Calculated properties

| crystal | symmetry | case | functional | remark | result |
|---|---|---|---|---|---|
| WSi2 | I4/mmm | silver hopping between interstitial positions | optB86b-vdW on r²SCAN geometries | not checked against measurements; may not be converged with the cell's size | solution energy at the highest saddle point, relative to bulk Ag 9.38 eV |
| MoSi2 | I4/mmm | Pt migration by the interstitial mechanism | PBEsol on r²SCAN geometries | not checked against measurements; may not be converged with the cell's size | solution energy at the highest saddle point, relative to bulk Pt 7.23 eV |